A freestanding sheet of CuSe$_2$Cl (P2$_1$/c, #14) (2 ML) was studied in DFT-LDA, where its hole mass (harmonic mean over directions) equals 0.931 m_e.
BaSeAsPO$_8$ (Cm, #8) was studied in HSE (remark: doubtful), where its hole mass (harmonic mean over directions) equals 1.872 m_e.